DFT results

* CoPdNi2 [P3m1]: HISS density of states within about 0.2 eV of the Fermi level 0.269 states/eV per atom, spin polarisation near the Fermi level -22.04 %